{"compound": "In2O3 (Ia-3) doped on In sites at an atomic ratio La/(La + In) = 6.25% (1.9×10²¹ cm⁻³)", "system": "ordered neutral dopants, site CN = 6 (O neighbors), undoped-host lattice (r2SCAN), site sym. 2, w/o SOC", "method": "TASK on r2SCAN geometries", "remark": "not checked against measurements; another form is close in energy, and other methods may prefer it", "number of free carriers per dopant in the host's bands": 0.00}
{"compound": "β-Ga2O3 (C2/m) with Al on 1.67% of the Ga sites (6.3×10²⁰ cm⁻³)", "system": "periodic array of neutral dopants, site beside 6 O, at the undoped r2SCAN lattice, site symmetry m, no spin-orbit coupling", "method": "LAK on r2SCAN geometries", "remark": "not checked against measurements; another form is close in energy, and other methods may prefer it", "number of free carriers per dopant in the host's bands": 0.00}
{"compound": "Si3Ge (P-4m2) with N on 12.5% of the Ge sites (1.5×10²¹ cm⁻³)", "system": "ordered alloy, periodic array of neutral dopants, at the undoped r2SCAN lattice, site symmetry m, no spin-orbit coupling", "method": "HSE06 on r2SCAN geometries", "remark": "not checked against measurements; another form is close in energy, and other methods may prefer it; one dopant per cell can't show mixed charge states", "number of free carriers per dopant in the host's bands": 0.00}
{"compound": "In2O3 (Ia-3) doped on In sites at an atomic ratio Y/(Y + In) = 6.25% (1.9×10²¹ cm⁻³)", "system": "ordered neutral dopants, site CN = 6 (O neighbors), undoped-host lattice (r2SCAN), site sym. 2, w/o SOC", "method": "HSE06 on r2SCAN geometries", "remark": "not checked against measurements; another form is close in energy, and other methods may prefer it", "number of free carriers per dopant in the host's bands": 0.00, "calculated gap between the doped cell's filled and empty bands (at the sampled k-points) [eV]": 2.793}